formula	case	functional	remark	Hf 4f7/2 binding energy shift relative to the substrate peak [eV]
(-111)-oriented monoclinic HfO2 after surface hydroxylation (2.3 × 10¹⁴ terminal and 2.3 × 10¹⁴ bridging OH groups/cm²)	surface Hf atom (bonded to 6 O, and to N of the adsorbate; 1.7 Å below the adsorbate-free surface's top heavy atom; one of 2 alike) beside intact adsorbed Hf(NEtMe)4, adsorbate coverage of 0.76 per nm²	HSE06 ΔSCF on r2SCAN+rVV10 geometries	its lab check passed, but had no case like this; less sure for a transition metal in a compound	-0.03